crystal, space group, method, result
TlIBr4, C2/c, HSE06 hybrid DFT, calculated minimum vertical gap between the valence and conduction bands 1.78 eV; calculated Eg^SOC 1.70 eV; calculated min. direct gap (incl. SOC) 1.70 eV
MnRhO4, I41md, r²SCAN+U, volume-normalised absorption cross-section of a small spherical particle in water over 400–700 nm 11 μm²/μm³; volume-normalised absorption cross-section of a small spherical particle in water over 700–1350 nm 6.0 μm²/μm³
MgNiF5, P21/c, r²SCAN+U, magnetic moment 0.0 μB per atom
Mn2FeB2, P4/mbm, r2SCAN meta-GGA, elastic tensor component C11 414 GPa; elastic tensor component C12 95.6 GPa; elastic tensor component C13 150 GPa; elastic tensor component C33 362 GPa; elastic tensor component C44 207 GPa; elastic tensor component C66 163 GPa